{"formula": "In3GaN4", "sg": "R-3m", "xc": "r2SCAN", "electron effective mass [mₑ]": 0.10}
{"formula": "NiHfGe", "sg": "F4̄3m", "case": "(001)-plane biaxial strain: -2.4%", "xc": "LDA (VWN)", "electron effective mass [mₑ]": 0.65}
{"formula": "antifluorite Na2Se", "sg": "Fm-3m", "xc": "PBEsol", "electron effective mass [mₑ]": 0.23}
{"formula": "T2-Al₂MgC₂", "xc": "PW91", "electron effective mass [mₑ]": 0.36}
{"formula": "Fe₄VNb₃Sb₄", "sg": "P4̄3m", "xc": "PBEsol", "electron effective mass [mₑ]": 0.40}
{"formula": "AlB2N2P", "sg": "I-4m2", "case": "-3.6% uniaxial strain along [100]", "xc": "r2SCAN", "electron effective mass [mₑ]": 0.34}
{"formula": "PtZrGe", "sg": "F4̄3m", "xc": "GLLB-SC", "electron effective mass [mₑ]": 0.91}
{"formula": "rock salt SrS", "xc": "LDA", "electron effective mass [mₑ]": 0.39}